Within r²SCAN, a Ga atom (bonded to 5 O at 1.88 to 2.01 Å) in amorphous form of Ga$_{2}$O$_{3}$ (undefected host, quenched structure no. 6) (remark: such values missed their lab check; a learned potential made the glass) is found to have a ⁷¹Ga quadrupole coupling C_Q (eQV_zz/h) of 4.5 MHz and a quadrupolar asymmetry of 0.24. Within r²SCAN, the recoil ejection of F from the surface of surface obtained by adding 21.8 F atoms per nm² to bare Al(111) (outermost surface F, 2-fold coordinated to Al, kicked straight out along the normal, lateral cell area 0.83 nm², 0 K) (remark: this method missed its lab check on differences between elements' cohesive energies) is found to have an energy required to fully detach neutral F without re-optimisation of any atomic positions of 7.94 eV. the reaction Hf(N(CH3)2)2(NH3)(Cp)* → Hf(N(CH3)2)2(NH2)(Cp)* + H* on Hf/N-terminated HfN(100) was studied in r2SCAN+rVV10//rev-vdW-DF2 (remark: this method puts whole depositions too far uphill), where its reaction energy with each species adsorbed separately equals -1.82 eV. Zn on a Cu site at the Σ5 (310)[001] symmetric tilt grain boundary of θ-phase CuAl$_{2}$ (one solute per 0.91 nm² of boundary area) was studied in RPBE (remark: not checked against measurements), where its ΔE$_{seg}$ for the lowest-energy segregation site, bulk CuAl$_{2}$ substitutional reference (negative = attractive) equals -0.01 eV. Interstitial Mg in zinc-blende boron nitride (zero net charge) was studied in HSE06 (partly with r2SCAN force constants) + T-matrix (remark: not checked against measurements; from a small supercell, whose images affect the defect strongly), where its lowest-lying phonon scattering resonance frequency, phase-shift derived, sharp or broad equals 7.2 THz. Within r²SCAN, an In atom (bonded to 5 O; to 6 O without the defect; 2.73 Å from the defect) at an O vacancy holding one H (charge +1; as H on metal; the missing O was bonded to 2 In and 2 Zn; nearest metals Zn at 1.7 Å, Zn at 1.8 Å, In at 2.5 Å, In at 2.7 Å and Zn at 3.6 Å) in amorphous In-Ga-Zn-O (In:Ga:Zn = 3:1:1) (remark: not checked against measurements; a learned potential made the glass; without the cell's charged background, about 0.2 eV higher per unit of positive charge; with the core hole its sign may differ) is found to have an initial-state In 1s binding energy relative to the average for indium in the defect-free film of 0.34 eV and a defect-induced initial-state shift in the In 1s binding energy of the same atom of 0.26 eV. a freestanding (111)-oriented Hf$_{0.5}$Zr$_{0.5}$O$_{2}$ thin film 6 cation layers thick, cut from the ferroelectric orthorhombic Pca2_1 phase (polar axis c, Hf and Zr in alternate planes, with 1 × (OH⁻ added on the positive face and H⁺ added on the negative face), doped with 1 La for Hf and 1 interstitial H per 45 Å² cell, dopants in the middle layers) was studied in PBEsol on r2SCAN+rVV10 geometries (remark: not checked against measurements; sensitive to the arrangement of H; its sign can depend on which middle layer the dopants took), where its doping-induced change in the vacuum level difference (positive polar surface minus negative polar surface) equals -0.19 eV. Within r²SCAN, an H atom (neighbours Zn at 1.67 Å (which has 3 O), Zn at 1.69 Å (3 O); nearest O at 2.79 and 2.87 Å) at an O vacancy holding one H (charge 0; as H on metal; the missing O was bonded to 1 Ga and 2 Zn; nearest metals Ga at 1.8 Å, Zn at 1.9 Å, Zn at 1.9 Å, Zn at 3.2 Å and Zn at 3.3 Å) in non-crystalline Ga-Zn oxide of metal composition Ga:Zn = 1:5 (remark: a learned potential made the glass; it may ionize in a larger cell; this form is never the stable one in HSE06) is found to have a local s spin magnetization inside the PAW sphere of 0.034 electrons. Within HSE, Ru on Zr's site in monoclinic ZrO2 (P21/c) (charge -1, spin 1/2, about C1 symmetry, nucleus: Zr with 7 O at 2.05 to 2.27 Å, 3.17 Å from the atom with the most spin) (remark: hardly checked against measurements for such a metal; the isotropic part is numerically unsure by about 3 MHz; the isotropic part lacks core polarization) is found to have an a$_{iso}$(⁹¹Zr) of -12.0 MHz. an individual Fe atom on the (100) surface of Ni was studied in transition-state theory on r2SCAN+rVV10 with RPBE's prefactor (remark: this method missed its lab check on barriers; the prefactor is assumed, and may be tenfold off), where its site-exchange rate per path with a top-layer atom, 25 °C equals 1.3e-08 s⁻¹, its site-exchange rate per path with a top-layer atom, 100 °C equals 0.00016 s⁻¹, its site-exchange rate per path with a top-layer atom, 250 °C equals 8.0 s⁻¹ and its site-exchange rate per path with a top-layer atom, 400 °C equals 3200 s⁻¹. Within LAK on r2SCAN geometries, AlSb:Se (F-43m, [Se] = 1.1×10²¹ cm⁻³, 6.25% of the Sb sublattice) (ordered neutral dopants, r2SCAN+rVV10 lattice parameters of the pristine host, spin-orbit coupling neglected) (remark: not checked against measurements) is found to have a Fermi energy referenced to the CBM (RBA, dopant-free host, same electron density) of 0.259 eV and a density of states at the Fermi energy for a rigid-band model of the pristine host with equal electron density of 7.8e+21 per eV per cm³. Within DD-PBE0 on HSE06 geometries, F on O's site next to La on Hf's site in HfO2 (Pca21) (charge -1, spin 1/2, on the O site with 3 Hf at a mean 2.10 Å, about C1 symmetry, nucleus: Hf with 7 O at 2.06 to 2.22 Å, 3.36 Å from the atom with the most spin) (remark: this charge is never the stable one; the electron may be partly the host's own) is found to have a ∫(ρ↑ − ρ↓) dV over the atom's Voronoi cell of 0.018 electrons. The reaction Sn* + 4 F* + 4 C2H6(g) → Sn vacancy + Sn(C2H5)4(g) + 4 HF(g) at a top Sn atom (originally bonded to 6 F) on (001)-oriented SnF$_{4}$ surface (1.65 nm² supercell) was studied in rev-vdW-DF2//r2SCAN+rVV10 (remark: r2SCAN+rVV10 missed its lab check on which materials etch), where its overall reaction energy per atom removed equals 6.41 eV. the elementary step SiH$_{3}$* → SiH$_{2}$* + H* on the Si-precovered (15.3 per nm²) Si-terminated IrSi(011) surface, axes b < a < c (supercell area of 1.57 nm²) was studied in optB88-vdW//rev-vdW-DF2 (remark: the same calculation in rev-vdW-DF2 missed its lab check on clean surfaces' barriers; the layer is metastable; the clean surface's value is doubtful), where its E$_{TS}$(covered) − E$_{TS}$(clean), both relative to the gas phase equals 0.69 eV. A Sb substitutional on Y in bixbyite yttrium oxide (charge +1, spin 1/2, on the Y site with 6 O at a mean 2.28 Å, about C3 symmetry, nucleus: Y with 6 O at 2.24 to 2.32 Å, 4.02 Å from the atom with the most spin, mean of 3 alike) was studied in HSE (remark: this charge is never the stable one; the isotropic part lacks core polarization), where its isotropic part of the ⁸⁹Y hyperfine tensor equals -3.28 MHz and its axial component b of the ⁸⁹Y hyperfine tensor (where A∥ = a + 2b) equals -0.36 MHz. Within collision theory for hard spheres 5 Å across, the gas-phase addition of HCl to Ta((CH$_{3}$)$_{3}$CN)(N(CH$_{3}$)$_{2}$)3 giving Ta((CH$_{3}$)$_{3}$CNH)(N(CH$_{3}$)$_{2}$)3Cl (remark: not checked against measurements; no saddle was found, and the real rate may be far lower; may be far slower at low pressure) is found to have a common logarithm of an upper bound on the second-order rate coefficient in cm³ molecule⁻¹ s⁻¹ at 100 °C in the infinite-pressure limit of -9.4, a common logarithm of an upper bound on the second-order rate coefficient in cm³ molecule⁻¹ s⁻¹ at 200 °C in the infinite-pressure limit of -9.4, a common logarithm of an upper bound on the second-order rate coefficient in cm³ molecule⁻¹ s⁻¹ at 300 °C in the infinite-pressure limit of -9.3 and a common logarithm of an upper bound on the second-order rate coefficient in cm³ molecule⁻¹ s⁻¹ at 400 °C in the infinite-pressure limit of -9.3.